Calculations on the etch step (*Si)SiBr3 → *SiBr + SiBr2(g) (SiBr2 leaving) on Si(111) with one H bonded to every outermost Si atom (1.15 nm² slab cell) with transition-state theory on HSE06-D3(BJ)//r2SCAN+rVV10 (remark: r2SCAN+rVV10 missed its lab check on barriers) yield a log10 of the rate constant of crossing the barrier in s⁻¹ (25 °C) of -16.0, a log10 of the rate constant of crossing the barrier in s⁻¹ (250 °C) of -3.5 and a log10 of the rate constant of crossing the barrier in s⁻¹ (600 °C) of 3.1.

With transition-state theory on rev-vdW-DF2//r2SCAN+rVV10, we obtain for the reaction BCl2* → BCl* + Cl* (decomposition of an adsorbed fragment; the group's Cl moves to a surface Si atom that is two bonds from its site, and its B atom bonds to a surface Ge atom that is two bonds from its site) at the two atoms of one dimer (Si-BCl2 and Si-Cl) on otherwise clean Si0.5Ge0.5(001)-(2×1) coherently strained to Si (−2.0% strain) (in-plane supercell area 2.36 nm²) (remark: r2SCAN+rVV10 missed its lab check on barriers; a state with two lone dangling bonds may have a lower, spin-polarized form; one random arrangement of the alloy) a log10 of the rate constant of crossing the barrier in s⁻¹ (from the start of the path, 400 °C) of 7.8, a log10 of the rate constant of crossing the barrier in s⁻¹ (from the start of the path, 600 °C) of 8.9, a log10 of the rate constant of crossing the barrier in s⁻¹ (from the start of the path, 800 °C) of 9.6 and a log10 of the rate constant of crossing the barrier in s⁻¹ (from the start of the path, 1000 °C) of 10.1.

Calculations on the reaction O-H* + SiH2(NEt2)2 → O-SiH(NEt2)2* + H2 (first ligand exchange) on a-SiO2 surface with an areal OH density of 4.1 × 10¹⁴ cm⁻² (A_cell = 1.45 nm²) with transition-state theory on rev-vdW-DF2//r2SCAN+rVV10 (remark: r2SCAN+rVV10 missed its lab check on barriers; one patch of a glass that a learned potential made) yield a log10 of the rate constant of crossing the barrier in s⁻¹ (from the adsorbed state, 100 °C) of -4.8, a log10 of the rate constant of crossing the barrier in s⁻¹ (from the adsorbed state, 200 °C) of -1.2, a log10 of the rate constant of crossing the barrier in s⁻¹ (from the adsorbed state, 300 °C) of 1.1 and a log10 of the rate constant of crossing the barrier in s⁻¹ (from the adsorbed state, 400 °C) of 2.8.